Compound & Method & Remark & Result & experiment \\
\hline
tetragonal Nb$_{5}$Si$_{3}$(110) deposited on ε-ZnO$_{2}$H$_{2}$(001), fit 2 & r2SCAN+rVV10 with HSE06 band edges & this method failed a lab check: a barrier's change between two metals on one substrate & n-type Schottky barrier 0.323 eV; p-type Schottky barrier 4.60 eV & - \\
bcc Na(110) deposited on tetragonal AgAlSe$_{2}$(101) & r2SCAN+rVV10 with HSE06 band edges & this method failed a lab check: a barrier's change between two metals on one substrate & n-type Schottky barrier 0.595 eV; p-type Schottky barrier 1.72 eV & - \\
P-6m2 LiPd(10-11) on Fd-3m MgAl2O4(111), fit 3 & r2SCAN+rVV10 with HSE06 band edges & this method failed a lab check: a barrier's change between two metals on one substrate & n-type Schottky barrier 3.60 eV; p-type Schottky barrier 3.67 eV & - \\
delafossite PtCoO$_{2}$(01-12) deposited on hexagonal CuScO$_{2}$(10-10) & r2SCAN+rVV10 with HSE06 band edges & this method failed a lab check: a barrier's change between two metals on one substrate & n-type Schottky barrier 2.19 eV; p-type Schottky barrier 1.46 eV & - \\
trigonal PtSe$_{2}$(0001) deposited on monoclinic Ta$_{2}$O$_{5}$(110), fit 2 & r2SCAN+rVV10 with HSE06 band edges & this method failed a lab check: a barrier's change between two metals on one substrate & n-type Schottky barrier 2.77 eV; p-type Schottky barrier 1.92 eV & - \\
Cu(111)/AlF$_{3}$(11−20) (rhombohedral trifluoride structure) stack & r2SCAN+rVV10 with HSE06 band edges & - & n-type Schottky barrier 1.79 eV & - \\
α-Al(111) deposited on monoclinic As$_{2}$Se$_{3}$(010) & r2SCAN+rVV10 with HSE06 band edges & this method failed a lab check: a barrier's change between two metals on one substrate & n-type Schottky barrier 0.899 eV; p-type Schottky barrier 1.07 eV & - \\
film of WGe$_{2}$ on CdSe(0001) & r2SCAN with HSE06 band edges & this method failed a lab check: a barrier's change between two contacts on one III–V crystal; this method failed a lab check: a barrier's change between two nitrides or other such compounds on Si or Ge & n-type Schottky barrier -0.605 eV; p-type Schottky barrier 2.02 eV & - \\
rhombohedral Bi(0001) deposited on cubic SiC$_{2}$N$_{4}$(111) & r2SCAN+rVV10 with HSE06 band edges & this method failed a lab check: a barrier's change between two metals on one substrate & n-type Schottky barrier 3.20 eV; p-type Schottky barrier 2.36 eV & - \\
cubic VN(100) deposited on hexagonal SrIn$_{2}$P$_{2}$(0001) & r2SCAN+rVV10 with HSE06 band edges & this method failed a lab check: a barrier's change between two metals on one substrate & n-type Schottky barrier 0.917 eV; p-type Schottky barrier 0.0855 eV & - \\
monolayer SnS2 on Td-WTe2 & r2SCAN+rVV10 with HSE06 band edges & this method failed a lab check: a barrier's change between two contacts, against spectra & n-type Schottky barrier 0.260 eV; p-type Schottky barrier 2.20 eV & - \\
film of Al on InGaAs$_{2}$(110) & r2SCAN with HSE06 band edges & this method failed a lab check: a barrier's change between two contacts on one III–V crystal; this method failed a lab check: a barrier's change between two nitrides or other such compounds on Si or Ge & n-type Schottky barrier -0.0904 eV; p-type Schottky barrier 0.609 eV & - \\
film of CoSi on SiGe(110) & r2SCAN with HSE06 band edges & - & n-type Schottky barrier 0.768 eV; p-type Schottky barrier 0.266 eV & - \\
film of WSi$_{2}$ on GaAs(110) & r2SCAN with HSE06 band edges & this method failed a lab check: a barrier's change between two contacts on one III–V crystal; this method failed a lab check: a barrier's change between two nitrides or other such compounds on Si or Ge & n-type Schottky barrier 0.593 eV; p-type Schottky barrier 0.633 eV & WSi2 on GaAs: Schottky barrier for electrons = 0.7 eV (sputtered WSi2 under Ti-Pt-Au, ideality 1.4) \\
cubic ScPt(110) deposited on antifluorite Na$_{2}$O(111) & r2SCAN+rVV10 with HSE06 band edges & this method failed a lab check: a barrier's change between two metals on one substrate & n-type Schottky barrier 0.604 eV; p-type Schottky barrier 2.99 eV & - \\
hexagonal Mg(0001) deposited on cubic BP(110) & r2SCAN+rVV10 with HSE06 band edges & this method failed a lab check: a barrier's change between two metals on one substrate & n-type Schottky barrier 1.33 eV; p-type Schottky barrier 0.620 eV & - \\